{"compound": "Ga3AsSb2", "space_group": "Cm, #8", "system": "In(Ga) (next to 2 As and 2 Sb), site fraction 1/15", "method": "PBEsol+D3", "remark": "doubtful: it includes the strain energy of another functional's geometry", "substitutional energy [eV]": 0.13}
{"compound": "silicon monophosphide", "system": "Si(P)^{0} (site 3 of 3) in a sheet, 36-atom simulation cell", "method": "SCAN", "remark": "doubtful", "ionization potential [eV]": 5.73}
{"compound": "α-PtO2", "space_group": "P-3m1", "method": "r²SCAN+D3(BJ)", "directionally averaged hole effective mass (harmonic mean) [m₀]": 2.329}
{"compound": "scandium indium aluminum nitride (Sc2InAlN4)", "space_group": "I-4m2, #119", "system": "Cd(Sc) (site 1 of 2), site fraction 1/8", "method": "r²SCAN", "remark": "doubtful", "total magnetic moment per cell [μB]": 0.478, "maximum local spin moment [μB]": 0.074}
{"compound": "MoSeTe", "space_group": "Pnma, #62", "system": "ultrathin sheet, 1 ML", "method": "rVV10", "heat of formation [eV atom⁻¹]": -0.28}
{"compound": "ordered InAs0.25Sb0.75", "space_group": "Amm2, #38", "method": "PET-OMat-S+D3(BJ) (machine-learned potential)", "cell volume per atom [Å^3/atom]": 33.4}
{"compound": "silicon dioxide", "space_group": "Cc, #9", "system": "(010) surface, 13.2 Å slab", "method": "GGA-PBE", "γ_surf [J/m^2]": 1.77, "experiment": "SiO2 (amorphous): mean surface energy = 0.27 J/m² (surface enthalpy)"}
{"compound": "InBP2", "space_group": "R3m, #160", "system": "(11-20) surface, 3.6 Å slab", "method": "optB88-vdW", "ionization potential [eV]": 5.54}
{"compound": "iron diantimonide", "space_group": "Pnnm, #58", "system": "(001) surface, 4.7 Å slab", "method": "DFT-LDA", "remark": "doubtful", "electron work function [eV]": 4.41}
{"compound": "indium sulphide", "space_group": "R-3m, #166", "system": "ultrathin sheet, thickness of 2 layers", "method": "DFT-LDA", "energy of cleavage [J/m^2]": 0.18}
{"compound": "ordered NiGe0.25Si0.75", "space_group": "R3, #146", "method": "PET-OMat-S (machine-learned potential)", "heat of formation [eV atom⁻¹]": -0.32}
{"compound": "InAlN2", "space_group": "I-42d", "system": "(110) surface, 8.3 Å film", "method": "GGA-PBEsol", "ionization potential [eV]": 5.29}
{"compound": "HfSSe", "space_group": "P3m1, #156", "system": "ultrathin sheet, thickness of 3 layers", "method": "DFT-LDA", "remark": "doubtful", "CBM depth below vacuum [eV]": 5.32}
{"compound": "Ge2Sb2S5", "space_group": "Cm, #8", "method": "DFT-LDA", "average distance between S and its 4 nearest neighbours [angstrom]": 2.663}
{"compound": "HfZrN2", "space_group": "P4/mmm", "system": "(110) surface, 9.1 Å film", "method": "PET-MAD-S 1.6 (machine-learned potential)", "γ_surf [J/m^2]": 1.39}
{"compound": "ordered Ge0.75Si0.25", "space_group": "C2/m, #12", "system": "Bi(Ge) (site 3 of 3), 16.7% Bi doping", "method": "GGA-PBEsol", "a [angstrom]": 13.77, "unit cell dimension b [angstrom]": 4.050, "c [angstrom]": 7.106, "⟨d_NN⟩ (dopant site, 4-fold coordination) [angstrom]": 2.736, "ΔV/V (per-atom volumes) [%]": 9.959}